Computed values

| formula | space group | system | method | mean distance to the nearest neighbour [Å] | distance between the film's outermost nuclei [Å] | shortest distance between two atoms [Å] |
|---|---|---|---|---|---|---|
| titanium (Ti) | Fm-3m | (111) surface plane, 14.2 Å film | PBE | 2.824 | 11.65 | 2.787 |